DFT results

Crystal  Space group  System  Method  Remark  Substitution energy [eV]
AgCuIn4  Cccm, #66  Ni substitutional on Cu (Ni_Cu), 1 in 6  PET-OMat-S (machine-learned potential)  -  -0.25
NbRh  P2/m, #10  Au substitutional on Rh (Au_Rh) (site 2 of 2), 1 in 12  r2SCAN+SOC  -  0.35
Sn6GeSi9  Cm  B substituting for Si (site 8 of 9), 1 in 27  DFT-r2SCAN  -  1.27
V2Al3  P4/m, #83  In substitutional on Al (In_Al) (next to 6 Al and 6 V), 1 in 18  PET-MAD-S 1.6 (machine-learned potential)  -  1.01
Mg9Si5  P6_3/m, #176  Zn substitutional on Mg (Zn_Mg) (4-fold site), 1 in 18  DFT-PBEsol  -  0.28
CsHf2Br9  P2/c, #13  Se substitutional on Br (Se_Br) (site 2 of 5), 1 in 36  DFT-PBEsol  -  2.48
B1 NbC  -  W substitutional on Nb (W_Nb), 1 in 16  DFT-HSE06  doubtful  1.74
Ba2ZnNAs  P2_1/m, #11  In substitutional on Zn (In_Zn), 1 in 8  DFT-r2SCAN  -  0.91